Computed values

gaseous Cu(nacnac)(PF3), name: (N,N'-dimethyl-2,4-pentanediiminato)(trifluorophosphine)copper / ωB97M-V without VV10//ωB97X-D3(BJ) (remark: not checked against measurements) / average static electronic dipole polarizability 23.8 Å³
gaseous YCl2(OtBu), name: (tert-butoxo)dichloroyttrium / ωB97M-V without VV10//ωB97X-D3(BJ) (remark: not checked against measurements) / average static electronic dipole polarizability 17.9 Å³